Simulation summary

r2SCAN with a full core hole predicts that an O atom (of a hydroxyl; neighbours Ga at 1.93 Å (which has 4 O), Ga at 2.05 Å (5 O), In at 2.57 Å (5 O); H at 0.982 Å; 0.98 Å from the defect) at interstitial H (charge +1; as a hydroxyl; nearest metals Ga at 2.3 Å, Ga at 2.5 Å, In at 3.2 Å, Ga at 3.4 Å and In at 3.5 Å) in amorphous InGaZnO4 quenched at 270 K/ps (1 eV broadening, energy scale calibrated to ZnO's measured peak) (remark: such values missed their lab check; a learned potential made the glass; includes a lasting rearrangement of the glass) has an O K-edge absorption onset at a cross section of 0.25 Mb of 534.19 eV, a center of gravity of the O K-edge absorption from 528 to 548 eV of 539.28 eV and an energy of the absorption maximum in the single-peaked O K-edge spectrum of 537.0 eV.